1. NdIrSi3 (I4mm), plane: (0 0 1), along: 1 0 0: DFT-r2SCAN ideal shear strength of the (001) planes along a 15.2 GPa, shear strain at the peak stress 26 %